Calculated properties

Crystal & Symmetry & Case & Method & Result & measured \\
\hline
GeHf$_{2}$NiTe$_{5}$ & R$\bar{3}$m & - & r2SCAN+rVV10 & D$_{calc}$ 7.63 g cm⁻³; decomposition energy ΔE$_{d}$ (compound minus competing phases) 56 meV/atom; cohesive energy per atom 4.55 eV atom⁻¹; electronic density of states at the Fermi level N(E$_{F}$) 0.28 per eV per atom & - \\
KGaSe2 & C2/c & - & r2SCAN+rVV10 & D$_{calc}$ 3.81 g cm⁻³; cohesive energy per atom 3.42 eV atom⁻¹ & - \\
ZrMo$_{2}$O$_{5}$ (zirconium molybdenum oxide) & Pmmn & - & DFT (r2SCAN) & D$_{calc}$ 6.51 g cm⁻³; decomposition energy ΔE$_{d}$ (compound minus competing phases) 206 meV/atom; cohesive energy per atom 6.28 eV atom⁻¹; electronic density of states at the Fermi level N(E$_{F}$) 0.05 per eV per atom & - \\
CsRbCu4F12 & C2 & - & r2SCAN+U+rVV10 & D$_{calc}$ 4.48 g cm⁻³; decomposition energy ΔE$_{d}$ (compound minus competing phases) -6 meV/atom & - \\
CaMn$_{4}$C$_{3}$ (calcium manganese carbide) & P4/mmm & - & DFT (PBEsol) & D$_{calc}$ 5.66 g cm⁻³; decomposition energy ΔE$_{d}$ (compound minus competing phases) 138 meV/atom; electronic density of states at the Fermi level N(E$_{F}$) 0.70 per eV per atom & - \\
Mn2Co2C & P4/mmm & - & DFT (r2SCAN) & D$_{calc}$ 6.98 g cm⁻³; decomposition energy ΔE$_{d}$ (compound minus competing phases) 212 meV/atom; cohesive energy per atom 4.64 eV atom⁻¹; electronic density of states at the Fermi level N(E$_{F}$) 0.64 per eV per atom & - \\
Y$_{2}$TaO$_{5}$ (yttrium tantalum oxide) & P$\bar{1}$ & - & DFT (r2SCAN) & D$_{calc}$ 6.96 g cm⁻³; decomposition energy ΔE$_{d}$ (compound minus competing phases) 21 meV/atom; cohesive energy per atom 7.38 eV atom⁻¹ & - \\
Mo-Rh compound MoRh$_{2}$ & Cmcm & - & DFT (r2SCAN) & D$_{calc}$ 11.79 g cm⁻³; cohesive energy per atom 5.76 eV atom⁻¹; electronic density of states at the Fermi level N(E$_{F}$) 0.666 per eV per atom & - \\
Bi$_{2}$PtO$_{6}$ (bismuth platinum oxide) & Pca2$_{1}$ & - & r2SCAN+rVV10 & D$_{calc}$ 10.51 g cm⁻³; decomposition energy ΔE$_{d}$ (compound minus competing phases) 116 meV/atom; cohesive energy per atom 4.09 eV atom⁻¹; electronic density of states at the Fermi level N(E$_{F}$) 0.46 per eV per atom & - \\
SrCuZnF$_{7}$ (strontium copper zinc fluoride) & Imma & - & DFT (r2SCAN) & D$_{calc}$ 4.25 g cm⁻³; decomposition energy ΔE$_{d}$ (compound minus competing phases) 21 meV/atom; cohesive energy per atom 4.02 eV atom⁻¹ & - \\
Sr2ZnSiS5 & Pbca & - & DFT (r2SCAN) & D$_{calc}$ 3.41 g cm⁻³; decomposition energy ΔE$_{d}$ (compound minus competing phases) 31 meV/atom; cohesive energy per atom 4.32 eV atom⁻¹ & - \\
Au$_{2}$HgAs$_{2}$ (gold mercury arsenide) & Cmcm & - & r2SCAN+rVV10 & D$_{calc}$ 10.27 g cm⁻³; cohesive energy per atom 2.89 eV atom⁻¹ & - \\
IrVO3 & Pm & - & r2SCAN+U & D$_{calc}$ 9.08 g cm⁻³; decomposition energy ΔE$_{d}$ (compound minus competing phases) 73 meV/atom; electronic density of states at the Fermi level N(E$_{F}$) 0.26 per eV per atom & - \\
Fe$_{2}$Co$_{4}$AlSi (iron cobalt aluminum silicide) & P4/mmm & - & DFT (r2SCAN) & D$_{calc}$ 7.50 g cm⁻³; decomposition energy ΔE$_{d}$ (compound minus competing phases) -7 meV/atom; cohesive energy per atom 4.99 eV atom⁻¹; electronic density of states at the Fermi level N(E$_{F}$) 0.17 per eV per atom & - \\
HO$_{8}$PV$_{4}$ & P4/n & - & r2SCAN+U & D$_{calc}$ 3.65 g cm⁻³ & - \\
BiHg3Se4Br & P63mc & - & r2SCAN+rVV10 & D$_{calc}$ 7.88 g cm⁻³; decomposition energy ΔE$_{d}$ (compound minus competing phases) 34 meV/atom; cohesive energy per atom 2.24 eV atom⁻¹ & - \\
rutile-type ZrO2 & P42/mnm & - & DFT (r2SCAN) & D$_{calc}$ 5.30 g cm⁻³; decomposition energy ΔE$_{d}$ (compound minus competing phases) 62 meV/atom; cohesive energy per atom 7.47 eV atom⁻¹ & ZrO2 (phase not stated): density 6000 kg/m³, or 6 g/cm³ (engineering ceramic), cohesive energy 7.573 eV per atom (heats of formation) \\
CrO$_{5}$P & Pnma & - & r2SCAN+U & D$_{calc}$ 3.23 g cm⁻³; decomposition energy ΔE$_{d}$ (compound minus competing phases) 32 meV/atom & - \\
Hf2TcPd & Fm-3m & - & DFT (r2SCAN) & D$_{calc}$ 13.29 g cm⁻³; decomposition energy ΔE$_{d}$ (compound minus competing phases) 68 meV/atom; cohesive energy per atom 6.40 eV atom⁻¹; electronic density of states at the Fermi level N(E$_{F}$) 0.71 per eV per atom & - \\
Pt-Ga-Sn compound PtGa$_{2}$Sn$_{2}$ & C2/c & no spin & DFT (r2SCAN) & D$_{calc}$ 9.03 g cm⁻³; cohesive energy per atom 3.84 eV atom⁻¹; electronic density of states at the Fermi level N(E$_{F}$) 0.353 per eV per atom & - \\
CaNiScO$_{4}$ (calcium nickel scandium oxide) & P2$_{1}$2$_{1}$2$_{1}$ & - & r2SCAN+U & D$_{calc}$ 4.37 g cm⁻³; decomposition energy ΔE$_{d}$ (compound minus competing phases) 59 meV/atom & - \\
La-Ti-Ag compound LaTiAg$_{6}$ & Pmm2 & - & DFT (r2SCAN) & D$_{calc}$ 8.72 g cm⁻³; decomposition energy ΔE$_{d}$ (compound minus competing phases) 26 meV/atom; cohesive energy per atom 3.36 eV atom⁻¹; electronic density of states at the Fermi level N(E$_{F}$) 0.48 per eV per atom & - \\
Co$_{5}$GaB$_{2}$ (cobalt gallium boride) & Immm & - & DFT (r2SCAN) & D$_{calc}$ 8.13 g cm⁻³; decomposition energy ΔE$_{d}$ (compound minus competing phases) 76 meV/atom; cohesive energy per atom 4.97 eV atom⁻¹; electronic density of states at the Fermi level N(E$_{F}$) 0.44 per eV per atom & - \\
As$_{2}$Cu$_{4}$P$_{2}$Ti & P$\bar{3}$m1 & - & r2SCAN+rVV10 & D$_{calc}$ 6.16 g cm⁻³; decomposition energy ΔE$_{d}$ (compound minus competing phases) -3 meV/atom; cohesive energy per atom 4.19 eV atom⁻¹; electronic density of states at the Fermi level N(E$_{F}$) 0.24 per eV per atom & - \\